Computed values

- α-cristobalite SiO2(101) with 2.4 OSiMe3 and 2.4 OH per nm², surface O atom (bonded to H and Si, and to Nb of the adsorbate; 3.3 Å below the adsorbate-free surface's top heavy atom) beside intact adsorbed NbCl5, coverage 0.61 per nm²: PBEsol ΔSCF on r2SCAN+rVV10 geometries (remark: its lab check passed, but had no case like this; one of several forms of this termination) BE(O 1s) relative to E$_{vac}$ of the surface prior to adsorption (single-line experimental calibration) 538.50 eV, ΔE$_B$(O 1s) relative to the substrate line 1.28 eV
- surface-fluorinated monoclinic HfO$_2$(001) bearing 7.6 bridging fluorine atoms per square nanometer, O atom (bonded to C) of intact adsorbed CO, surface coverage 0.95 nm⁻²: HSE06 ΔSCF on r2SCAN+rVV10 geometries (remark: its lab check passed, but had no case like this; one of several forms of this termination; the surface is metastable, as it has a lower form; less sure, as electrons probably drifted into a level that the hole pulls down) BE(O 1s) relative to E$_{vac}$ of the surface prior to adsorption (single-line experimental calibration) 541.81 eV, ΔE$_B$(O 1s) relative to the substrate line 5.33 eV